DFT results

HSE06 gives the (11-20) surface of K4MgCdSn2 (space group P-6m2) (7.8 Å film) a VBM depth below vacuum of 2.8 eV.

vdW-DF3-opt1 gives the (100) surface of La2STe2 (space group Cmc21) (9.0 Å film) a VBM depth below vacuum of 4.7 eV.